{"formula": "triclinic C7H10Al3FNO12P3", "sg": "P-1, triclinic", "xc": "r2SCAN+rVV10", "mean Bader charge on nitrogen atoms [e]": -1.33, "mean Bader charge on hydrogen atoms [e]": 0.09, "mean Bader charge on aluminum atoms [e]": 2.61, "mean Bader charge on carbon atoms [e]": 0.19, "mean Bader charge on phosphorus atoms [e]": 3.92, "mean Bader charge on oxygen atoms [e]": -1.63}
{"formula": "tetragonal Fe4Au", "sg": "I4/m, tetragonal", "xc": "r2SCAN", "resistivity–mean free path product along the worst axis [×10⁻¹⁶ Ω m²]": 9.93, "transport spin polarization Pt [%]": 69}
{"formula": "tetragonal Li6TeS2", "sg": "I4/mmm, tetragonal", "xc": "r2SCAN", "average electron effective mass [m0]": 0.42}
{"formula": "tetragonal HfNi9Ga2", "sg": "P4/mmm, tetragonal", "xc": "r2SCAN", "average volume per atom [Å³/atom]": 11.6}
{"formula": "monoclinic MgIn4Ga", "sg": "C2/m, monoclinic", "xc": "r2SCAN", "minimum In–Ga interatomic distance [Å]": 3.17, "minimum Mg–In interatomic distance [Å]": 3.17}
{"formula": "tetragonal La2MgNi3Ge4", "sg": "P-4m2, tetragonal", "xc": "r2SCAN", "real part of the dielectric function at 633 nm": 2.4, "imaginary part of the dielectric constant at a wavelength of 633 nm": 13}
{"formula": "monoclinic Cs2SrCo3F12", "sg": "C2/m, monoclinic", "xc": "r2SCAN+U", "energy above hull (E_hull) [meV atom⁻¹]": 14, "theoretical density [g/cm³]": 4.33}
{"formula": "tetragonal GdScGe", "sg": "I4/mmm, tetragonal", "case": "155Gd Mössbauer parameters", "xc": "r2SCAN", "Gd IS (vs. SmPd3 source) [mm/s]": 0.45, "Mössbauer quadrupole coupling of gadolinium [mm/s]": -2.01, "principal component of the electric field gradient at the gadolinium site [×10²¹ V/m²]": -4.56, "Gd quadrupolar asymmetry parameter ηQ": 0.00}
{"formula": "rhombohedral Na8OBr3Cl3", "sg": "R-3m, rhombohedral", "xc": "r2SCAN+rVV10 shifted to the HSE06 gap", "real part of the refractive index at 589 nm with the electric field perpendicular to c": 1.59, "index of refraction along c at a wavelength of 589 nm": 1.60}
{"formula": "monoclinic MnFe2GaN", "sg": "C2/m, monoclinic", "xc": "r2SCAN", "mean Bader charge on manganese atoms [e]": 0.75, "mean Bader charge on iron atoms [e]": 0.54, "mean Bader charge on gallium atoms [e]": -0.27, "mean Bader charge on nitrogen atoms [e]": -1.55}
{"formula": "orthorhombic SrCuGa4", "sg": "Cmcm, orthorhombic", "xc": "r2SCAN", "interband imaginary permittivity ε″ at 3 eV": 11, "interband imaginary permittivity ε″ at 5 eV": 4.4}
{"formula": "orthorhombic HoFe5P3", "sg": "Pnma, orthorhombic", "xc": "r2SCAN", "Ho 5d partial density of states at the Fermi level per eV per Ho atom": 0.28, "Fe 3d partial density of states at the Fermi level per eV per Fe atom": 0.63, "P 3p partial density of states at the Fermi level per eV per P atom": 0.14}
{"formula": "MgTiNiCu", "sg": "F-43m", "xc": "r2SCAN", "Ti 3d partial density of states at the Fermi level per eV per Ti atom": 1.72, "Ni 3d partial density of states at the Fermi level per eV per Ni atom": 0.59, "Cu 3d partial density of states at the Fermi level per eV per Cu atom": 0.20}
{"formula": "orthorhombic TiTa2B4", "sg": "Immm, orthorhombic", "xc": "r2SCAN", "remark": "metallic, and in good metals electrons carry most of the heat", "electronic thermal conductivity from the Wiedemann–Franz law at room temperature [W/m·K]": 78, "Pugh's ratio B/G": 1.20, "P-wave velocity VP [km s⁻¹]": 7.53, "speed of sound (transverse waves) [km s⁻¹]": 4.73, "mean sound velocity vm [km s⁻¹]": 5.21, "Debye temperature [K]": 718, "lower limit of lattice thermal conductivity [W/m·K]": 2.0}
{"formula": "NbVS4", "sg": "Cmm2", "xc": "r2SCAN+rVV10", "average volume per atom [Å³/atom]": 19.0}
{"formula": "tetragonal SrAg8Ga4", "sg": "I4/mmm, tetragonal", "xc": "r2SCAN", "remark": "metallic, and in good metals electrons carry most of the heat", "Pugh's ratio B/G": 4.17, "P-wave velocity VP [km s⁻¹]": 3.58, "speed of sound (transverse waves) [km s⁻¹]": 1.53, "mean sound velocity vm [km s⁻¹]": 1.73, "Debye temperature [K]": 195, "lower limit of lattice thermal conductivity [W/m·K]": 0.53}
{"formula": "rhombohedral Y2CS", "sg": "R3m, rhombohedral", "xc": "r2SCAN", "average electron effective mass [m0]": 0.33}
{"formula": "hexagonal Ho2O3", "xc": "r2SCAN", "electron effective mass in the ab plane [m0]": 0.75, "effective electron mass in the c direction [m0]": 1.0}
{"formula": "orthorhombic Na3H2I", "sg": "Immm, orthorhombic", "xc": "r2SCAN", "calculated minimum vertical band gap in the presence of SOC [eV]": 4.50}
{"formula": "monoclinic SrRhF5", "sg": "C2/c, monoclinic", "xc": "r2SCAN", "band gap Eg neglecting spin-orbit coupling (r2SCAN) [eV]": 1.13}
{"formula": "Rb3UNp3S8", "sg": "R-3m", "xc": "r2SCAN+rVV10", "site-projected magnetic moment of U [Bohr magnetons]": 2.06, "site-projected magnetic moment of Np [Bohr magnetons]": 3.61}
{"formula": "monoclinic BaPt3Ge2", "sg": "C2/m, monoclinic", "xc": "r2SCAN", "Ba 5d partial density of states at the Fermi level per eV per Ba atom": 0.30, "Pt 5d partial density of states at the Fermi level per eV per Pt atom": 0.34, "Ge 4s partial density of states at the Fermi level per eV per Ge atom": 0.040, "Ge 4p partial density of states at the Fermi level per eV per Ge atom": 0.38}
{"formula": "triclinic KNp6O18", "sg": "P1, triclinic", "xc": "r2SCAN+U", "number of 3p electrons per potassium atom in filled states": 6.0, "potassium 3p band centre (filled states only, valence band top at zero) [eV]": -12.59, "number of 6d electrons per neptunium atom in filled states": 1.5, "neptunium 6d band centre (filled states only, valence band top at zero) [eV]": -3.75, "number of 5f electrons per neptunium atom in filled states": 3.6, "neptunium 5f band centre (filled states only, valence band top at zero) [eV]": -1.87}
{"formula": "triclinic CaVF6", "sg": "P-1, triclinic", "xc": "r2SCAN+U shifted to the HSE06 gap", "refractive index extrapolated to infinite wavelength": 1.50, "electronic dielectric constant": 2.26, "RI at 589 nm": 1.52, "Δn(λ → ∞)": 0.018, "Δn(589 nm)": 0.019, "Abbe number (νd)": 41}